Computed values

Task: estimate the TASK on r2SCAN geometries result for AlAs (F-43m) with Si on 3.12% of the As sites (6.8×10²⁰ cm⁻³) (periodic array of neutral dopants, at the undoped r2SCAN lattice, no spin-orbit coupling) (remark: the same calculation in HSE06 missed its lab check).
Answer: calculated dopant-induced band-gap change ΔE_g between host-derived band edges -0.151 eV